[transition-state theory on HSE06-D3(BJ)//r2SCAN+rVV10] dried amorphous SiO2, with strained, exposed Si and 1.4 free OH per nm², MoO2Cl2 adsorbed on a full inhibitor layer of aniline (bound by aniline → C6H6N* + H*; 1.4 per nm²), less one molecule per cell,, 1.45 nm² cell (remark: not checked against measurements; its electronic state is in doubt; one patch of a glass that a learned potential made; the slab has a lower form; with estimated vibrations): Arrhenius parameter Ea of molecular desorption at 400 °C = 0.61 eV, common logarithm of k_des in s⁻¹ for the molecularly adsorbed species leaving intact at 250 °C = 11.4, common logarithm of k_des in s⁻¹ for the molecularly adsorbed species leaving intact at 400 °C = 12.7
[transition-state theory on HSE06-D3(BJ)//r2SCAN+rVV10] amorphous Si3N4 with 4.3 NH2 and 4.3 NH per nm², HfCl4 adsorbed on a full inhibitor layer of 2,2,6,6-tetramethyl-3,5-heptanedione (enol) (bound by Hthd + NH2* → C11H19O2* + NH3; 1.7 per nm²), less one molecule per cell,, 1.16 nm² cell (remark: not checked against measurements; one patch of a glass that a learned potential made; the reference layer relaxed to a lower form; the slab has a lower form; with estimated vibrations): Arrhenius parameter Ea of molecular desorption at 250 °C = 2.20 eV, common logarithm of k_des in s⁻¹ for the molecularly adsorbed species leaving intact at 150 °C = -8.2, common logarithm of k_des in s⁻¹ for the molecularly adsorbed species leaving intact at 250 °C = -3.2, common logarithm of k_des in s⁻¹ for the molecularly adsorbed species leaving intact at 350 °C = 0.2
[transition-state theory on rev-vdW-DF2//r2SCAN+rVV10] amorphous Al2O3 with 7.2 OH per nm², MoO2Cl2 adsorbed on a full inhibitor layer of methanesulfonic acid (bound by MeSO3H + OH* → CH3SO3* + H2O; 3.6 per nm²), less one molecule per cell,, 1.11 nm² cell (remark: not checked against measurements; one patch of a glass that a learned potential made; the slab has a lower form; with estimated vibrations): Arrhenius parameter Ea of molecular desorption at 400 °C = 1.04 eV, common logarithm of k_des in s⁻¹ for the molecularly adsorbed species leaving intact at 250 °C = 7.6, common logarithm of k_des in s⁻¹ for the molecularly adsorbed species leaving intact at 400 °C = 9.8, common logarithm of k_des in s⁻¹ for the molecularly adsorbed species leaving intact at 550 °C = 11.2
[transition-state theory on optB88-vdW//r2SCAN+rVV10] clean W(110) surface, MoCl5 adsorbed on a full inhibitor layer of hexafluoroacetylacetone (enol) (bound by Hhfac → C5HO2F6* + ½ H2; 2.0 per nm²), 1.48 nm² cell (remark: not checked against measurements; with estimated vibrations): Arrhenius parameter Ea of molecular desorption at 400 °C = 2.18 eV, common logarithm of k_des in s⁻¹ for the molecularly adsorbed species leaving intact at 250 °C = -2.3, common logarithm of k_des in s⁻¹ for the molecularly adsorbed species leaving intact at 400 °C = 2.4, common logarithm of k_des in s⁻¹ for the molecularly adsorbed species leaving intact at 550 °C = 5.3
[transition-state theory on rev-vdW-DF2//r2SCAN+rVV10] bare Ru(0001), bis(ethylcyclopentadienyl)ruthenium adsorbed on a full inhibitor layer of trimethoxy(propyl)silane (bound by Si(nPr)(OMe)3 → SiC6H15O3* + ½ H2; 1.9 per nm²), less one molecule per cell,, 1.57 nm² cell (remark: not checked against measurements; with estimated vibrations): Arrhenius parameter Ea of molecular desorption at 250 °C = 1.13 eV, common logarithm of k_des in s⁻¹ for the molecularly adsorbed species leaving intact at 150 °C = 5.0, common logarithm of k_des in s⁻¹ for the molecularly adsorbed species leaving intact at 250 °C = 7.6, common logarithm of k_des in s⁻¹ for the molecularly adsorbed species leaving intact at 350 °C = 9.3
[transition-state theory on optB88-vdW//r2SCAN+rVV10] bare amorphous HfO2 substrate, tetrakis(dimethylamido)hafnium adsorbed, 1.19 nm² cell (remark: not checked against measurements; one patch of a glass that a learned potential made; the adsorbed molecule has a nearly broken bond): Arrhenius parameter Ea of molecular desorption at 250 °C = 3.53 eV, common logarithm of k_des in s⁻¹ for the molecularly adsorbed species leaving intact at 150 °C = -18.7, common logarithm of k_des in s⁻¹ for the molecularly adsorbed species leaving intact at 250 °C = -10.7, common logarithm of k_des in s⁻¹ for the molecularly adsorbed species leaving intact at 350 °C = -5.2, common logarithm of k_des in s⁻¹ for the molecularly adsorbed species leaving intact at 450 °C = -1.3
[transition-state theory on r2SCAN+rVV10] clean Mo(110) surface, bis(tert-butylimido)bis(dimethylamido)molybdenum adsorbed on a full inhibitor layer of aniline (bound by aniline → C6H6N* + ½ H2; 2.6 per nm²), 1.54 nm² cell (remark: not checked against measurements; with estimated vibrations): Arrhenius parameter Ea of molecular desorption at 250 °C = 0.83 eV, log10 of the frequency factor for molecular desorption in s⁻¹ at 250 °C = 19.7, common logarithm of k_des in s⁻¹ for the molecularly adsorbed species leaving intact at 150 °C = 9.7, common logarithm of k_des in s⁻¹ for the molecularly adsorbed species leaving intact at 250 °C = 11.7, common logarithm of k_des in s⁻¹ for the molecularly adsorbed species leaving intact at 350 °C = 12.9
[transition-state theory on rev-vdW-DF2//r2SCAN+rVV10] Cu2O(100) with 5.6 bridging OH/nm² (model of native copper oxide), H2O adsorbed on a full inhibitor layer of butanethiol (bound by BuSH + OH* → C4H9S* + H2O; 5.6 per nm²), 1.43 nm² cell (remark: r2SCAN+rVV10 missed its lab check on layers' densities and losses): Arrhenius parameter Ea of molecular desorption at 250 °C = 0.01 eV, common logarithm of k_des in s⁻¹ for the molecularly adsorbed species leaving intact at 250 °C = 13.0, common logarithm of k_des in s⁻¹ for the molecularly adsorbed species leaving intact at 350 °C = 13.0, common logarithm of k_des in s⁻¹ for the molecularly adsorbed species leaving intact at 450 °C = 13.0
[transition-state theory on ωB97M-V//r2SCAN+rVV10] amorphous TiO2 surface bearing 4.1 OH groups per nm², tricarbonyl(trimethylenemethane)ruthenium adsorbed on a full inhibitor layer of bis(dimethylamino)dimethylsilane (bound by SiMe2(NMe2)2 + H* → SiC4H12N* + C2H7N; 2.0 per nm²), less one molecule per cell,, 1.46 nm² cell (remark: not checked against measurements; one patch of a glass that a learned potential made; with estimated vibrations): Arrhenius parameter Ea of molecular desorption at 250 °C = 0.75 eV, common logarithm of k_des in s⁻¹ for the molecularly adsorbed species leaving intact at 150 °C = 8.6, common logarithm of k_des in s⁻¹ for the molecularly adsorbed species leaving intact at 250 °C = 10.3, common logarithm of k_des in s⁻¹ for the molecularly adsorbed species leaving intact at 350 °C = 11.5
[transition-state theory on HSE06-D3(BJ)//r2SCAN+rVV10] AlN(0001) with 0.75 ML NH2 + 0.25 ML NH3 on the surface Al atoms, trimethoxy(propyl)silane adsorbed, 1.00 nm² cell (remark: not checked against measurements; the polar slab has an unscreened field): Arrhenius parameter Ea of molecular desorption at 250 °C = 0.70 eV, common logarithm of k_des in s⁻¹ for the molecularly adsorbed species leaving intact at 150 °C = 9.8, common logarithm of k_des in s⁻¹ for the molecularly adsorbed species leaving intact at 250 °C = 11.5, common logarithm of k_des in s⁻¹ for the molecularly adsorbed species leaving intact at 350 °C = 12.5
[transition-state theory on rev-vdW-DF2//r2SCAN+rVV10] clean TiN (100) facet, RuO4 adsorbed on a full inhibitor layer of isopropanol (bound by iPrOH → C3H7O* + ½ H2; 5.0 per nm²), 1.78 nm² cell (remark: not checked against measurements; with estimated vibrations): Arrhenius parameter Ea of molecular desorption at 250 °C = 3.76 eV, common logarithm of k_des in s⁻¹ for the molecularly adsorbed species leaving intact at 150 °C = -27.0, common logarithm of k_des in s⁻¹ for the molecularly adsorbed species leaving intact at 250 °C = -18.4, common logarithm of k_des in s⁻¹ for the molecularly adsorbed species leaving intact at 350 °C = -12.6
[transition-state theory on HSE06-D3(BJ)//r2SCAN+rVV10] hydroxylated monoclinic ZrO2(-111) facet bearing 4.5 bridging OH groups per square nanometer, MoCl5 adsorbed, 1.33 nm² cell (remark: not checked against measurements; includes a rearrangement of the surface): Arrhenius parameter Ea of molecular desorption at 250 °C = 3.69 eV, common logarithm of k_des in s⁻¹ for the molecularly adsorbed species leaving intact at 150 °C = -26.1, common logarithm of k_des in s⁻¹ for the molecularly adsorbed species leaving intact at 250 °C = -17.7, common logarithm of k_des in s⁻¹ for the molecularly adsorbed species leaving intact at 350 °C = -12.0, common logarithm of k_des in s⁻¹ for the molecularly adsorbed species leaving intact at 450 °C = -7.9